Calculated properties

With rev-vdW-DF2, we obtain for La4H8Br3Cl (Pm) a conduction-band effective mass of 2.99 m_e.
Calculations on substitutional W on the Mo site (WMo) (4-fold site) in CoRuMoSi3 (R3m) (on 1 of 6 sublattice sites) with PBEsol yield an average DOS within approximately ±0.4 eV of the Fermi level of 0.368 states/eV per atom.
Calculations on AlPd8(0 0 1) (I4/mmm) (thickness t = 7.7 Å) with HSE06 yield a workfunction of 4.95 eV.
With EAM (force field), we obtain for Co2Fe4Ti7 (C2/m) a GH of 55.01 GPa, a modulus of elasticity (Hill average) of 146.5 GPa, a highest Gamma-point phonon wavenumber of the calculated cell of 382.1 cm⁻¹, an excess enthalpy over a mechanical mixture of R-3m Ti7Co6 and R-3m Ti7Fe6 of -3.100 meV atom⁻¹, a Poisson's ratio νH in the Hill approximation of 0.331 and a polycrystalline longitudinal sound velocity of 6.030 km/s.
With PET-MAD-S 1.6 (machine-learned potential), we obtain for substitutional Y on the Sc site (YSc) (site 2 of 2) in Sc8GeAs5 (I-4) (on 1 of 16 sublattice sites) a substitution energy E_sub of -0.01 eV.
With PBEsol, we obtain for Zn4PS2Cl (I4/mmm) a formation energy from the elements of -0.42 eV per atom.
Calculations on a neutral C interstitial defect (C_i) in CoV5 (Cmmm) (supercell of 36 atoms) with BEEF-vdW yield an average DOS within approximately ±0.4 eV of the Fermi level of 1.103 states/eV per atom.
Calculations on AgCuGeS3 (P1) with BEEF-vdW (remark: doubtful: it includes the strain energy of another functional's geometry) yield an excess enthalpy over a mechanical mixture of Cc Cu2GeS3 and Cc Ag2GeS3 of 8.502 meV atom⁻¹.